Simulation summary

crystal & space group & system & functional & remark & ΔE$_{sub}$ [eV] \\
\hline
tetragonal Cl4 Cs2 Pt1 & P4/mmm, no. 123 & Ga$_{\mathrm{Pt}}$ center, 1 in 4 & r2SCAN+D3(BJ)-ATM & - & -0.29 \\
Zn$_2$SiO$_4$-V & Imma, no. 74 & Pb$_{\mathrm{Zn}}$ center (site 3 of 3), 1 in 8 & SevenNet-0 (machine-learned potential) & - & 2.36 \\
tetragonal Ge1 Se2 & I$\bar{4}$2d, no. 122 & Mo$_{\mathrm{Ge}}$ center, 1 in 10 & optB88-vdW & doubtful: it includes the strain energy of another functional's geometry & 0.65 \\
CoIn8 & P31m & Mg substituting for In (next to 9 In), 1 in 24 & PBEsol & - & -0.02 \\
triclinic ordered InAs$_{0.75}$Sb$_{0.25}$ & P1, no. 1 & Sn$_{\mathrm{Sb}}$ center, 1 in 4 & HSE06 & doubtful: it includes the strain energy of another functional's geometry & 1.20 \\
orthorhombic In2 Pt1 Sc1 & Cmcm, no. 63 & Ag$_{\mathrm{In}}$ center, 1 in 16 & PBEsol & - & 0.31 \\
monoclinic ordered Hf$_{0.5}$Zr$_{0.5}$TaSe$_4$ & Cm, no. 8 & vanadium on the tantalum site (site 2 of 2), 1 in 4 & SevenNet-l3i5 (machine-learned potential) & doubtful: it includes the strain energy of another functional's geometry & 0.33 \\
eulytite (Bi$_4$Si$_3$O$_{12}$) & - & Mo$_{\mathrm{Si}}$ center, 1 in 6 & HSE06 & doubtful: it includes the strain energy of another functional's geometry & 5.07 \\
orthorhombic Al3 Pt5 & Pbam, no. 55 & Tl$_{\mathrm{Al}}$ center (next to 2 Al and 10 Pt), 1 in 12 & PBEsol & - & 2.75 \\
orthorhombic Ba1 Si6 & Cmcm, no. 63 & Ga$_{\mathrm{Si}}$ center (site 2 of 3), 1 in 36 & PBEsol & - & -0.30 \\
tetragonal Be1 Cd4 Te5 & I$\bar{4}$, no. 82 & As$_{\mathrm{Te}}$ center (next to 4 Cd), 1 in 20 & MS2 & doubtful: it includes the strain energy of another functional's geometry & 1.52 \\
orthorhombic C2 Ca2 Co1 N2 & Ibam, no. 72 & Al$_{\mathrm{Co}}$ center, 1 in 4 & HSE06 & - & 1.67 \\
monoclinic Mo3 S5 Se3 Ti1 & Cm, no. 8 & Sb$_{\mathrm{Se}}$ center (site 2 of 3), 1 in 6 & PET-MAD-S 1.6 (machine-learned potential) & doubtful: it includes the strain energy of another functional's geometry & 1.57 \\
triclinic Al3 As7 Ga4 & P1, no. 1 & Pb$_{\mathrm{Al}}$ center (site 2 of 2), 1 in 6 & r2SCAN+rVV10 & doubtful: it includes the strain energy of another functional's geometry & 2.30 \\
B2 IrAl & - & Ge$_{\mathrm{Ir}}$ center, 1 in 16 & r2SCAN+SOC & - & 3.66 \\
monoclinic Hf1 Te3 & P2$_1$/m, no. 11 & Bi$_{\mathrm{Hf}}$ center, 1 in 8 & r2SCAN+rVV10 & - & 3.40 \\